Calculated properties

Within r2SCAN, chalcopyrite silver gallium diselenide [I-42d] is found to have an E_f of -0.54 eV/atom. Measurements on it find a formation enthalpy of -239.4 kJ/mol, or -0.6203 eV/atom (298 K, EMF).
In6PAs5 [C222] was studied in LDA (remark: doubtful: it includes the strain energy of another functional's geometry), where its E_f equals -0.21 eV/atom.
Within r2SCAN, CuSc3Mg2 [P4/mmm] is found to have an E_f of -0.12 eV/atom.
Within PBEsol, ordered BaGaAlSe1.5S2.5 [P1] is found to have an E_f of -1.30 eV/atom.
InPt2Fe [P4/mmm] was studied in r²SCAN+rVV10 (remark: not the ground state; doubtful: it includes the strain energy of another functional's geometry), where its E_f equals -0.35 eV/atom.
Ag4Si [Im-3m] was studied in r2SCAN, where its E_f equals 0.19 eV/atom.
Within r2SCAN, In3ZnY2 [Cm] is found to have an E_f of -0.56 eV/atom.
BaSr3AsGe3 [Pmm2] was studied in PET-MAD-S 1.6 (machine-learned potential), where its E_f equals -0.82 eV/atom.
ordered LiMg0.5Zn0.5Sb [P-4m2] was studied in LDA, where its E_f equals -0.46 eV/atom.
InSc2N3 [Immm] was studied in PET-OMAD-S (machine-learned potential), where its E_f equals -1.30 eV/atom.
Within OFR2, MnInCu2Se4 [I-42m] (remark: doubtful: it includes the strain energy of another functional's geometry) is found to have an E_f of -0.44 eV/atom.
RuCaSrH6 [F-43m] was studied in r2SCAN, where its E_f equals -0.70 eV/atom.